Task: estimate the r²SCAN result for CaGeN [P4/nmm].
Answer: Λ50 at 300 K (phonon BTE, r2SCAN) 12.2 nm and four-phonon scattering fraction for heat-carrying modes at 300 K from the Boltzmann transport equation with r2SCAN 13.4 %

Q: What does r²SCAN give for the (310) surface of Y4HfN5 [I4/m]?
A: The workfunction is 1.8 eV.

Q: What does r²SCAN give for a Sc2Si3(151) slab [Fdd2, #43]?
A: The specific surface energy is 1.2 J m⁻².

Q: What does r²SCAN give for TiMg2Sc2 [I4/mmm, #139]?
A: The elastic shear modulus is 33 GPa and the modulus of elasticity in tension is 81 GPa.